V6MoIr (Amm2) was studied in r2SCAN, where its number of 3d electrons per vanadium atom in filled states equals 3.9, its barycentre of the filled part of the V 3d band referenced to the Fermi energy equals -1.57 eV, its number of 4d electrons per molybdenum atom in filled states equals 5.5, its barycentre of the filled part of the Mo 4d band referenced to the Fermi energy equals -2.28 eV, its number of 5d electrons per iridium atom in filled states equals 7.8 and its barycentre of the filled part of the Ir 5d band referenced to the Fermi energy equals -3.96 eV.